- Ba2La2Se5 [Cmce]: r²SCAN+rVV10 shear modulus of elasticity 25 GPa, E-modulus 66 GPa
- Pr3In2Sn3 [Cmcm]: DFT-r2SCAN shear modulus of elasticity 35 GPa, E-modulus 88 GPa
- CaCdSn [P-62m]: DFT-r2SCAN shear modulus of elasticity 31 GPa, E-modulus 76 GPa
- Mg3ZnTe4 [P-43m]: DFT-r2SCAN shear modulus of elasticity 16 GPa, E-modulus 41 GPa